Calculations on the gas-phase reaction SEt → S + Et with a collision-limit estimate on ωB97M-V//PBE0-D3(BJ) (remark: not checked against measurements) yield an upper bound on log10(k∞/s⁻¹) at 200 °C of -16.6, an upper bound on log10(k∞/s⁻¹) at 300 °C of -10.7 and an upper bound on log10(k∞/s⁻¹) at 400 °C of -6.5.
Calculations on the gas-phase reaction ReO3Et → ReO3 + Et with a collision-limit estimate on ωB97M-V//PBE0-D3(BJ) (remark: not checked against measurements) yield an upper bound on log10(k∞/s⁻¹) at 200 °C of -15.6, an upper bound on log10(k∞/s⁻¹) at 300 °C of -9.5 and an upper bound on log10(k∞/s⁻¹) at 400 °C of -5.2.